When ordered Si0.125Ge0.875N2 [R-3] is calculated with HSE06, the mixing energy relative to SiN2 and GeN2 in the Pa-3 structure is 8.100 meV atom⁻¹.
When ordered Si0.5Ge0.5N2 [P2_1/c] is calculated with MS1 (remark: doubtful: it includes the strain energy of another functional's geometry), the mixing energy relative to SiN2 and GeN2 in the Pa-3 structure is 14.52 meV atom⁻¹.